## YRh2Sn [P63/mmc, #194], substitutional Sb impurity at the Sn site (Sb_Sn), 1 of 8 replaced
HSE06 results
near-Fermi-level density of states (DOS, window half-width ≈ 0.4 eV): 0.493 states/eV per atom

## Ca3Au4Ge2 [C2/m, #12]
r²SCAN results
near-Fermi-level density of states (DOS, window half-width ≈ 0.4 eV): 0.409 states/eV per atom

## RhTeBr [P3m1, #156]
GW (G0W0 from r2SCAN) results
calculated lowest direct bandgap: 1.884 eV

## Sc6MoAs2 [P-62m, #189], (10-10) face, 12.6 Å thick film
WC results
remark: doubtful: it includes the strain energy of another functional's geometry
surface formation energy: 1.17 J/m2

## Ba4TeI4 [C2/m, #12], (010) face, 4.9 Å thick film
WC results
near-Fermi-level density of states (DOS, window half-width ≈ 0.2 eV): 0.431 states/eV per atom

## WGe2 [Pnma, #62], (100) face, 6.4 Å thick film
PET-OMat-S (machine-learned potential) results
surface formation energy: 1.53 J/m2

## Cu2MoSe4 [I-42m, #121], 2D form, N = 3 layers
rVV10 results
conduction band minimum below the vacuum level: 4.48 eV

## Ga6AlAs5Sb2 [I-4m2, #119], neutral antisite As on the Sb sublattice (As_Sb), 28-atom simulation cell, with respect to the elemental phases
HSE06 results
remark: doubtful: it includes the strain energy of another functional's geometry
defect formation energy: -0.69 eV